First-principles data

- Li6LaSb3 in R-3m: DFT (r2SCAN) B$_{0}$ 40 GPa
- TiVB2C in R-3m: DFT (LDA) B$_{0}$ 303 GPa